First-principles data

We ran rev-vdW-DF2 on NHNH(a) → 2 NH(a) over Ru(10$\bar{1}$1) (remark: not checked against measurements) and found that its reaction energy (each species adsorbed separately) is -1.79 eV.
We ran RPBE//rev-vdW-DF2 on the surface reaction cyclo[C(CH$_2$CH$_3$)CH$_2$CH$_2$CH$_2$CH$_2$](ads) → cyclo[C(CH$_2$CH$_3$)CH$_2$CH$_2$CH$_2$CH](ads) + H(ads) on Mo(110) (remark: not checked against measurements) and found that its reaction energy (each species adsorbed separately) is -0.67 eV.